Within r2SCAN, Ca4ScTa3N8 (space group R-3m) is found to have an unscreened Drude plasma energy of 4.22 eV, an unscreened plasma energy (minimum over polarisation directions) of 3.82 eV, a lowest-energy plasmon of 1.63 eV, an above-plasmon transparency window width of 0.92 eV, a solar energy absorption of an opaque layer of 59 % and a visible transmittance T_vis at a film thickness of 10 nm of 86 %.
KCdFeCl5 (space group C2/c) was studied in HSE06, where its size of the largest magnetic moment inside any iron atomic sphere equals 3.51 μ_B.
sodium lead thorium telluride (Na2Pb3ThTe6) (space group C2/m) was studied in r²SCAN+rVV10, where its average Na Bader charge equals 0.85 e, its average Pb Bader charge equals 0.81 e, its average Th Bader charge equals 2.03 e and its average Te Bader charge equals -1.03 e.
intermetallic Sc3Ag2Zn9 (space group Immm) was studied in r2SCAN, where its electronic density of states at the Fermi level N(EF) equals 0.48 per eV per atom.
ordered Ca2In0.5Ga0.5 (space group C2/c) was studied in r2SCAN, where its magnetization equals 0.036 T and its spin polarization at the Fermi level equals -54 %.
RbKCo2Se4 (space group C2) was studied in r²SCAN+rVV10, where its magnetic moment equals 0.00 Bohr magnetons per atom.
C6H7N3O (space group C2/c) was studied in HSE06, where its calculated band gap Eg equals 3.63 eV.
Ga2SeS2 (space group I4_1md) was studied in r²SCAN+SOC, where its VB spin splitting equals 0.00 meV and its spin-orbit-induced spin splitting in the conduction band equals 0.00 meV.
Within r2SCAN, intermetallic MgPd5Al2 (space group Pbam) is found to have an electronic density of states at the Fermi level N(EF) of 0.22 per eV per atom.
ScMg5 (space group Cmmm) was studied in r2SCAN, where its n(Sc 3d) per atom summed over filled states equals 2.3 and its DOS-weighted average of E − EF over occupied Sc 3d states equals -0.95 eV.
The Mössbauer hyperfine parameters of 119Sn in intermetallic Ba2Ir3AuSn4 (space group P-4m2) was studied in r2SCAN, where its average Mössbauer isomer shift (IS) referenced to CaSnO3 or SnO2 equals 1.76 mm/s.
Within r²SCAN+rVV10, indium thorium bromide (In2ThBr6) (space group C2/c) is found to have a mean In Bader volume of 31.0 Å^3, a mean Th Bader volume of 20.4 Å^3 and a mean Br Bader volume of 33.7 Å^3.